First-principles data

rhombohedral ordered Sn₀.₃Si₀.₇ in R3m, no. 160, under biaxial strain of -0.8% in the (0001) plane by DFT (PBEsol) → strain energy 1.557 meV atom⁻¹, direction-averaged in-plane stress σip (positive for tension) -1.279 GPa
cubic Na₃CoO₃ in I-43m, no. 217, ε = -2.25% along [001], all other strain components zero by SevenNet-l3i5 (machine-learned potential) → strain energy 1.834 meV atom⁻¹, uniaxial stress (tension positive) -1.717 GPa
carbon, 2D slab, uniaxial strain of +0.5% in the sheet plane, transverse to the shortest primitive vector by DFT-LDA (remark: doubtful: the k-mesh, or the interpolation on it, may be too coarse) → strain energy 0.357 meV atom⁻¹, uniaxial stress (tension positive) 1.337 N/m
monoclinic TaWMo₂P₄ in Cm, no. 8, under biaxial strain of +2% in the (100) plane, other dimensions fixed by SevenNet-0 (machine-learned potential) → strain energy 17.01 meV atom⁻¹, direction-averaged in-plane stress σip (positive for tension) 8.413 GPa
tetragonal Fe₃Ni₂ in P4/mmm, no. 123, under biaxial strain of +1.5% in the (100) plane, other dimensions fixed by PET-OMat-S (machine-learned potential) → strain energy 6.812 meV atom⁻¹, direction-averaged in-plane stress σip (positive for tension) 6.236 GPa
orthorhombic lanthanum aluminum oxide in Imma, no. 74, uniaxial strain ε = -1% along [001] by DFT (PBEsol) → strain energy 1.190 meV atom⁻¹, uniaxial stress (tension positive) -3.308 GPa
orthorhombic SrSnS₃ in Pnma, no. 62, uniaxial strain ε = +1.5% along [100] by MACE-MPA-0 (machine-learned potential) → strain energy 0.408 meV atom⁻¹, uniaxial stress (tension positive) 0.354 GPa
orthorhombic AuCuSn₈ in C222, no. 21, ε = +2% along [100], all other strain components zero by DFT (PBEsol) → strain energy 2.852 meV atom⁻¹, uniaxial stress (tension positive) 1.865 GPa
Janus SnSSe, uniaxial strain ε = +3.6% along [11-20] by PBEsol+D3 → strain energy 8.708 meV atom⁻¹, uniaxial stress (tension positive) 3.195 GPa
GeSiO4 in Cmmm, +1.2% uniaxial strain along [100] by r2SCAN meta-GGA → strain energy 1.922 meV atom⁻¹, uniaxial stress (tension positive) 5.935 GPa
rhombohedral LiZr₄N₄Cl₄ in R-3m, no. 166, under biaxial strain of -0.75% in the (0001) plane by PBE+D3(BJ) → strain energy 1.637 meV atom⁻¹, direction-averaged in-plane stress σip (positive for tension) -1.999 GPa
monoclinic HfTa₂C₃ in C2/m, no. 12, uniaxial strain ε = -3% along [010] by PET-OMat-S (machine-learned potential) → strain energy 15.00 meV atom⁻¹, uniaxial stress (tension positive) -14.09 GPa
monoclinic Ga₆P₃As₂Sb in Cm, no. 8, under biaxial strain of +2% in the (010) plane, other dimensions fixed by BLYP+D3 → strain energy 8.781 meV atom⁻¹, direction-averaged in-plane stress σip (positive for tension) 2.822 GPa
tetragonal ordered CdS₀.₅Se₀.₅ in P4/mmm, no. 123, ε = +1.6% along [001], all other strain components zero by MACE-MPA-0 (machine-learned potential) → strain energy 1.813 meV atom⁻¹, uniaxial stress (tension positive) 1.559 GPa
NbW₂S₅Se, 2D slab, uniaxial Δa/a0 = -1.5%, with a the shortest lattice vector by PET-OMat-S (machine-learned potential) → strain energy 2.466 meV atom⁻¹, uniaxial stress (tension positive) -1.705 N/m
tetragonal Ni₃CuAl₄ in P4/mmm, no. 123, uniaxial strain ε = +3% along [001] by PET-OMat-S (machine-learned potential) → strain energy 2.615 meV atom⁻¹, uniaxial stress (tension positive) 2.114 GPa
Mo2Ag2Cu in I4mm, +2.25% shear strain between [100] and [001] by EAM (force field) (remark: doubtful: it relaxed to a cell whose proportions differ from the given one's by over 8%) → strain energy 1.572 meV atom⁻¹, shear component of the stress tensor 1.357 GPa
trigonal In₆AsSb₅ in P3m1, no. 156, under biaxial strain of +3% in the (0001) plane by r2SCAN meta-GGA → strain energy 16.64 meV atom⁻¹, direction-averaged in-plane stress σip (positive for tension) 2.531 GPa
monoclinic ordered PbSnSe₀.₅S₀.₅Te in Pm, no. 6, under biaxial strain of -0.5% in the (001) plane by PET-OMAD-S (machine-learned potential) → strain energy 0.245 meV atom⁻¹, direction-averaged in-plane stress σip (positive for tension) -0.244 GPa
ordered W₀.₅Mo₀.₅S₂, 2D slab, uniaxial strain of -1% in the sheet plane, transverse to the shortest primitive vector by Stillinger-Weber (force field) → strain energy 0.951 meV atom⁻¹, uniaxial stress (tension positive) -1.105 N/m
perovskite lanthanum lutetium oxide, uniaxial strain ε = -3% along [010] by DFT (PBE) → strain energy 7.241 meV atom⁻¹, uniaxial stress (tension positive) -5.250 GPa
wurtzite Si₀.₅Ge₀.₅ in P6₃mc, no. 186, under biaxial strain of +2% in the (0001) plane by PET-OMat-S (machine-learned potential) → strain energy 9.558 meV atom⁻¹, direction-averaged in-plane stress σip (positive for tension) 3.352 GPa
hexagonal WCrSe₄ in P-6m2, no. 187, under +4.5% shear between [1-100] and [0001] by rev-vdW-DF2 → strain energy 1.855 meV atom⁻¹, shear component of the stress tensor 0.625 GPa
trigonal GaAl₂N₃ in P3m1, no. 156, uniaxial strain ε = +3% along [0001] by SevenNet-0 (machine-learned potential) → strain energy 10.57 meV atom⁻¹, uniaxial stress (tension positive) 10.26 GPa
WSSe, 2D slab, biaxial strain ε∥ = -1% by r2SCAN+SOC → strain energy 3.446 meV atom⁻¹, average in-plane stress σ2D (+ tensile, − compressive) -1.800 N/m
tetragonal ordered ZnS₀.₅Se₀.₅ in P-4m2, no. 115, under biaxial strain of -1.5% in the (100) plane by Stillinger-Weber (force field) → strain energy 4.084 meV atom⁻¹, direction-averaged in-plane stress σip (positive for tension) -2.060 GPa
trigonal Co₃Pd₅Ni₂ in P3m1, no. 156, uniaxial strain ε = +3% along [11-20] by SevenNet-l3i5 (machine-learned potential) → strain energy 5.002 meV atom⁻¹, uniaxial stress (tension positive) 3.608 GPa
rhombohedral ordered Sn₀.₁Ge₀.₇Si₀.₂ in R3m, no. 160, under biaxial strain of +2.25% in the (0001) plane by DFT (PBE) → strain energy 9.774 meV atom⁻¹, direction-averaged in-plane stress σip (positive for tension) 2.914 GPa
tetragonal Y₃Ti₃Al₂C₂ in P4mm, no. 99, under biaxial strain of +4.5% in the (100) plane, other dimensions fixed by PET-MAD-S 1.6 (machine-learned potential) → strain energy 51.13 meV atom⁻¹, direction-averaged in-plane stress σip (positive for tension) 8.422 GPa
thiospinel CuTi2S4 in Fd-3m, +2% biaxial strain in the (001) plane by DFT-LDA → strain energy 6.299 meV atom⁻¹, direction-averaged in-plane stress σip (positive for tension) 2.878 GPa
tetragonal AuLi₂AsTe₄ in P-42m, no. 111, under biaxial strain of -1.6% in the (110) plane by SevenNet-0 (machine-learned potential) → strain energy 0.803 meV atom⁻¹, direction-averaged in-plane stress σip (positive for tension) -0.269 GPa
monoclinic TiTaSi₄ in C2/m, no. 12, under biaxial strain of -0.5% in the (001) plane by MACE-MPA-0 (machine-learned potential) → strain energy 0.605 meV atom⁻¹, direction-averaged in-plane stress σip (positive for tension) -1.338 GPa